First-principles data

| formula | system | functional | net spin on the atom (in its Voronoi cell) [electrons] |
|---|---|---|---|
| sinoite (Si2N2O) | F-for-O substitution next to a N vacancy defect, charge -1, spin 1/2, about C1 symmetry, nucleus: Si with 1 O at 1.63 Å and 3 N at 1.72 to 1.73 Å, 2.99 Å from the atom with the most spin | r²SCAN on HSE06 geometries | 0.013 |